Task: estimate the RPBE//rev-vdW-DF2 result for the reaction Zn(C2H5)2* → Zn(C2H5)* + C2H5* on Ir(111) precovered with 3.1 acac per nm² (1.61 nm² cell, acac: acetylacetonate) (remark: it may split as it lands; the layer has a lower arrangement that the search missed; the layer rearranges into a higher form than its reference, and a lower one may exist; the search may have missed a lower arrangement of the layer; getting through the layer probably has a higher barrier; the reactant is unbound in this method, so this means little).
Answer: energy barrier for the surface reaction from the adsorbed initial state 2.18 eV

Task: estimate the rev-vdW-DF2 result for the reaction RhCp(CO)2* → Rh(cyclo[CCHCHCHCH])(CO)2* + H* on Rh(211) precovered with 7.9 O per nm² (1.78 nm² surface supercell) (remark: this method missed its lab check on clean surfaces' barriers; the layer rearranges into a higher form than its reference, and a lower one may exist; an adsorbate's ring lies on the surface, and has nearly left its metal).
Answer: energy barrier for the surface reaction from the adsorbed initial state 0.80 eV

Task: estimate the rev-vdW-DF2 result for the reaction Ru(CH3)Cp(CO)2* → Ru(CH3)(CO)2* + (Cp)* on Ru(0001) precovered with 1.9 (Cp) per nm² (1.59 nm² cell) (remark: this method missed its lab check on clean surfaces' barriers; only an estimate, as no saddle converged).
Answer: energy barrier for the surface reaction from the adsorbed initial state 0.58 eV and apparent activation barrier, referenced to the gas-phase reactant -2.28 eV

Q: What does rev-vdW-DF2 give for the reaction SiHI3* → SiHI2* + I* on Mo/Si-terminated tetragonal MoSi2(110) (remark: this method missed its lab check; it probably has a faster way to split; further bonds break past the saddle)?
A: The energy barrier for the surface reaction from the adsorbed initial state is 0.32 eV and the apparent activation barrier, referenced to the gas-phase reactant is -2.76 eV.

Q: What does rev-vdW-DF2 give for PH$_{2}$* → PH* + H* on θ-CuAl$_{2}$(101) (Al/Cu-terminated) (remark: this method missed its lab check)?
A: The energy barrier for the surface reaction from the adsorbed initial state is 0.72 eV.

Q: What does r²SCAN+rVV10//rev-vdW-DF2 give for Mo(C$_{6}$H$_{6}$)$_{2}$(a) → Mo(C$_{6}$H$_{6}$)(a) + C$_{6}$H$_{6}$(a) on the molybdenum (321) surface (remark: the same calculation in rev-vdW-DF2 missed its lab check; an adsorbate's ring lies on the surface, and has nearly left its metal; close to its periodic image, so may depend on the cell's size; the barrier may be too low, as DFT didn't follow the whole path; DFT didn't follow the whole path; an earlier saddle may be higher)?
A: The energy barrier for the surface reaction from the adsorbed initial state is 0.06 eV.

Q: What does RPBE//rev-vdW-DF2 give for the reaction Zr(CH3CH(CH2)CH3)Cp2Cl* → Zr(CH3C(CH2)CH3)Cp2Cl* + H* on Al-terminated D023-ZrAl3(110)?
A: The energy barrier for the surface reaction from the adsorbed initial state is 1.23 eV.

Task: estimate the RPBE//rev-vdW-DF2 result for Ni(CH$_{2}$CHCH$_{2}$)$_{2}$_ads → Ni(CH$_{2}$CHCH$_{2}$)(CH$_{2}$CHCH)_ads + H_ads on aluminum-terminated NiAl(100).
Answer: energy barrier for the surface reaction from the adsorbed initial state 0.81 eV and apparent activation barrier, referenced to the gas-phase reactant -1.31 eV

Task: estimate the rev-vdW-DF2 result for the reaction Al(hfac)* → Al* + hfac* on Al/Cu-terminated η2-CuAl(001) (axes b < c < a) (hfac: hexafluoroacetylacetonate) (remark: this method missed its lab check; the barrier may be too low, as DFT didn't follow the whole path).
Answer: energy barrier for the surface reaction from the adsorbed initial state 1.42 eV

Task: estimate the r²SCAN+rVV10//rev-vdW-DF2 result for the reaction Hf(cyclo[CCHCHCHCH])(NH)* → Hf(cyclo[CCHCHCHCH])* + NH* on Hf/N-terminated HfN(100) (remark: the same calculation in rev-vdW-DF2 missed its lab check).
Answer: energy barrier for the surface reaction from the adsorbed initial state 2.25 eV

Task: estimate the RPBE//rev-vdW-DF2 result for SiH$_{2}$Cl$_{2}$* dissociation to SiH$_{2}$Cl* + Cl* over F-precovered (15.4 nm⁻²), Si-terminated C54-TiSi$_{2}$(111) (1.36 nm² surface supercell) (remark: the surface itself rearranges; the layer rearranges into a lower form than its reference; the layer has a lower arrangement that the search missed; counts from the reactant's rearranged layer; may include a further rebuilding of the surface; the reactant is unbound in this method, so this means little).
Answer: energy barrier for the surface reaction from the adsorbed initial state 2.76 eV

Task: estimate the rev-vdW-DF2 result for the reaction CHCCHC* → CCHCC* + H* on Al/Ru-terminated RuAl(110) (remark: this method missed its lab check).
Answer: energy barrier for the surface reaction from the adsorbed initial state 0.74 eV

Task: estimate the rev-vdW-DF2 result for the reaction NiCp2* → Ni(Cp)* + (Cp)* on Ni(111) (remark: this method missed its lab check; the path may rise further; only an estimate, as no saddle converged).
Answer: energy barrier for the surface reaction from the adsorbed initial state 0.50 eV and apparent activation barrier, referenced to the gas-phase reactant -1.24 eV

Q: What does optB88-vdW//rev-vdW-DF2 give for the reaction NiCp(NO)* → Ni(Cp)* + NO* on Ni/Si-terminated NiSi(111) precovered with 1.9 (Cp) per nm² (1.54 nm² surface supercell) (remark: the same calculation in rev-vdW-DF2 missed its lab check on clean surfaces' barriers)?
A: The energy barrier for the surface reaction from the adsorbed initial state is 0.41 eV and the apparent activation barrier, referenced to the gas-phase reactant is -2.38 eV.

Task: estimate the optB88-vdW//rev-vdW-DF2 result for cyclo[CH$_{2}$CH$_{2}$CH$_{2}$CH$_{2}$CH$_{2}$]* → cyclo[CH$_{2}$CH$_{2}$CH$_{2}$CH$_{2}$CH]* + H* on Co/Si-terminated CoSi$_{2}$(110) (remark: the same calculation in rev-vdW-DF2 missed its lab check).
Answer: energy barrier for the surface reaction from the adsorbed initial state 1.04 eV and apparent activation barrier, referenced to the gas-phase reactant 0.44 eV